cubic SrO(100) with a trigonal Te(10-10) overlayer by r2SCAN+rVV10 with HSE06 band edges -> valence offset (film less substrate) 1.39 eV, conduction offset (film less substrate) -2.97 eV
I-42m Cu2CdSiTe4(001) on Pm-3m BaSnO3(100) by r2SCAN+rVV10 with HSE06 band edges -> valence offset (film less substrate) 1.69 eV, conduction offset (film less substrate) 0.241 eV
F-43m InP(110) on Pm-3m SrZrO3(110) by r2SCAN+rVV10 with HSE06 band edges -> valence offset (film less substrate) 2.79 eV, conduction offset (film less substrate) -0.681 eV
cubic CaSe(100) with a trigonal PtS2(0001) overlayer by r2SCAN+rVV10 with HSE06 band edges -> valence offset (film less substrate) -0.460 eV, conduction offset (film less substrate) -2.11 eV